Q: What does LAK on r²SCAN geometries give for an O atom (bonded to 1 Ga and 2 Zn; 3.51 Å from the defect) at an O vacancy (charge +2; the missing O was bonded to 2 Ga and 1 Zn; nearest metals Ga at 2.7 Å, Ga at 3.2 Å, Ga at 3.3 Å, Zn at 3.4 Å and Ga at 3.5 Å) in amorphous gallium-zinc oxide (1:1 Ga:Zn) (remark: such values missed their lab check; a learned potential made the glass; includes a lasting rearrangement of the glass)?
A: The quadrupole coupling C_Q of ¹⁷O is 3.88 MHz.

Task: estimate the r2SCAN meta-GGA result for an O atom (bonded to 1 In and 3 Zn at 1.95 to 2.12 Å) in amorphous indium-zinc oxide (1:2 In:Zn) (pristine, quenched model 3) (remark: such values missed their lab check; a learned potential made the glass).
Answer: quadrupole coupling C_Q of ¹⁷O -2.17 MHz and field-gradient asymmetry η 0.52

Q: What does HSE06 on r²SCAN geometries give for an O atom (bonded to 1 In and 2 Ga; 3.93 Å from the defect) at an O vacancy (charge 0; the missing O was bonded to 1 In and 2 Ga; nearest metals Ga at 1.4 Å, In at 2.0 Å, Ga at 2.7 Å, Ga at 2.9 Å and Ga at 3.3 Å) in amorphous indium-gallium oxide (1:5 In:Ga) (remark: such values missed their lab check; a learned potential made the glass)?
A: The quadrupole coupling C_Q of ¹⁷O is 5.98 MHz.

Q: What does r2SCAN meta-GGA give for an O atom (bonded to 2 In and 1 Ga; 3.06 Å from the defect) at an O vacancy holding one H (charge +1; as H on metal; the missing O was bonded to 4 In; nearest metals In at 2.2 Å, In at 2.2 Å, In at 2.5 Å, In at 2.6 Å and Ga at 3.6 Å) in amorphous In-Ga oxide (In:Ga = 2:1) (remark: such values missed their lab check; a learned potential made the glass; the sign means little, as η is near 1)?
A: The quadrupole coupling C_Q of ¹⁷O is 3.97 MHz and the field-gradient asymmetry η is 0.98.